First-principles data

hexagonal ruthenium [P6$_{3}$/mmc], vacancy-trapped nitrogen, N coordinated by 3 Ru by r2SCAN meta-GGA → net Bader charge of nitrogen -0.85 e, N Bader volume 9.6 Å3
clean (100) surface of MgO, N atom (bonded to H and 2 C, and to Mg of the surface) of intact adsorbed HNMe2, surface coverage 0.71 nm⁻² by r2SCAN on r2SCAN+rVV10 geometries → ground-state Bader charge of N -1.17 e, Bader charge on N in the core-hole state, including the charge of the hole -1.19 e, change in adsorbate Bader electron population from the ground state to the core-hole state (overestimates electron transfer) 0.10
NH$_{2}$/NH-terminated β-Si$_{3}$N$_{4}$(0001) with 6.0 NH$_{2}$ nm⁻² and 6.0 NH nm⁻², surface N atom (bonded to H and Si, and to Si of the adsorbate; accepting an H bond from N, donating an H bond to N; level with the adsorbate-free surface's top heavy atom) beside the adsorbed product of the step N-H* + Si(nPr)(OMe)3 → N-Si(nPr)(OMe)2* + MeOH, surface coverage 0.67 nm⁻² by r2SCAN on r2SCAN+rVV10 geometries (remark: the product may have lower forms) → ground-state Bader charge of N -2.02 e, Bader charge on N in the core-hole state, including the charge of the hole -1.59 e
wurtzite gallium nitride, interstitial Ru, charge +2, atom: N with 4 Ga at 1.98 to 2.06 Å and 1 Ru at 2.25 Å, 2.2 Å from the defect by r2SCAN meta-GGA → ground-state Bader charge of N -1.55 e, Bader charge difference Δq of N (defective minus pristine crystal) 0.06 e
wurtzite aluminum nitride, Si replacing Al, charge +1, atom: N with 1 Si at 1.78 Å and 3 Al at 1.94 to 1.95 Å, 1.8 Å from the defect by r2SCAN meta-GGA → ground-state Bader charge of N -2.38 e, Bader charge difference Δq of N (defective minus pristine crystal) 0.02 e
orthorhombic titanium disilicide [Fddd], N at a vacancy trap on the Ti sublattice, N coordinated by 2 Si by r2SCAN meta-GGA → net Bader charge of nitrogen -2.08 e, N Bader volume 14.1 Å3
an extra N atom in amorphous Ta4N5, in one cell, at the most stable site, with nearby atoms Ta 1.98, Ta 2.04, Ta 2.26, Ta 2.27, Ta 2.33 Å away by r2SCAN meta-GGA (remark: a learned potential made the glass) → QTAIM charge on N -1.64 e, approximate partial volume of N 3.9 Å3, largest displacement of any host atom (here Ta) 0.34 Å
h-BN [P63/mmc], C on B's site, at the measured lattice, charge +1, atom: N with 1 C at 1.37 Å and 2 B at 1.49 Å, 1.4 Å from the defect by r2SCAN meta-GGA → ground-state Bader charge of N -1.81 e, Bader charge difference Δq of N (defective minus pristine crystal) 0.41 e
pristine molybdenum (110) substrate, N atom (in C2H6N; bonded to 2 C, and to 2 Mo of the surface) of the adsorbed product of the step Ti(NMe2)4 → Ti(NMe2)3* + NMe2*, surface coverage 0.89 nm⁻² by r2SCAN on r2SCAN+rVV10 geometries (remark: the product may have lower forms) → ground-state Bader charge of N -1.23 e, Bader charge on N in the core-hole state, including the charge of the hole -1.19 e, change in adsorbate Bader electron population from the ground state to the core-hole state (overestimates electron transfer) 0.60
amorphous SiO$_{2}$ bearing 4.1 OH groups per square nanometer, N atom (in C7H20NSi, which has no bond to the surface; bonded to H, 2 C and Si; donating an H bond to O) of reacted SiMe3(NEt2) (turned into C7H20NSi (with H from the slab, with no bond to the surface)), surface coverage 0.69 nm⁻² by r2SCAN on r2SCAN+rVV10 geometries (remark: one small patch, and a learned potential made the glass; the surface is metastable, as it has a lower form; other products may be lower) → ground-state Bader charge of N -1.44 e, Bader charge on N in the core-hole state, including the charge of the hole -1.30 e, change in adsorbate Bader electron population from the ground state to the core-hole state (overestimates electron transfer) 0.10
gaseous (ethyldimethylamine)trihydridoaluminium (AlH3(NEtMe2)), N atom (bonded to 3 C and Al), isolated molecule by r2SCAN on r2SCAN+rVV10 geometries → ground-state Bader charge of N -1.24 e, Bader charge on N in the core-hole state, including the charge of the hole -1.20 e
bare cubic TaN(100), distorted, surface N atom (bonded to 4 Ta, and to Si of the adsorbate; 0.3 Å above the adsorbate-free surface's top heavy atom) beside reacted SiHMe3 (split into C3H9Si (on N) and H (on Ta)), coverage 0.65 per nm² by r2SCAN on r2SCAN+rVV10 geometries (remark: the thin slab distorts; the surface is metastable, as it has a lower form; other products may be lower) → ground-state Bader charge of N -1.88 e, Bader charge on N in the core-hole state, including the charge of the hole -1.55 e